First-principles data

| compound | symmetry | case | method | lowest zone-center optical phonon frequency (negative if imaginary) [cm-1] |
|---|---|---|---|---|
| In₂AlP₂As | Cm | - | HSE06 | 48.87 |
| Bi₂O₂Te | I4/mmm | +0.8% biaxial strain in the (001) plane | PBEsol | 45.93 |
| Sr₃Sc₂O₇ | I4/mmm | - | r2SCAN | 59.03 |
| LuScSe₂BrCl | Pmm2 | - | rVV10 | 56.15 |
| PdPtGe | P63mc | - | PET-OMat-S (machine-learned potential) | 74.88 |
| TaCu₂ | I4/mmm | - | HSEsol | 143.7 |
| AuAl | P2₁3 | on the lattice of PdAl | HSE06 | 58.88 |
| BiNbO₄ | C2/c | +1% biaxial strain in the (001) plane | MACE-MPA-0 (machine-learned potential) | 62.79 |